Simulation summary

* Sc at the Σ5 (210)[001] symmetric tilt grain boundary in fcc Rh, 1.24 solute atoms per nm²: PBEsol (remark: the same calculation in r2SCAN missed its lab check) most negative segregation energy among the sites, from the most stable site in bulk Rh (negative = attractive) -0.63 eV